DFT results

Formula	Space group	Case	Functional	Result
SrZn2	-	(10-11) film, about 14 Å thick, with Eu for the outermost Sr	DFT-HSE06	work function Φ 2.76 eV
Zr4AlAs	P4/mcc	(101) surface, 6.3 Å film	DFT-PBEsol	N(E) within ~0.2 eV of EF 1.149 states/eV per atom
Sr8AsP5	I-4	Ca substituting for Sr (site 1 of 2), 6.25% Ca	MGGAC	N(E) within ~0.4 eV of EF 0.863 states/eV per atom
Cu3AsSSe3	No. 8	-	DFT-HSE06	N(E) within ~0.4 eV of EF 0.026 states/eV per atom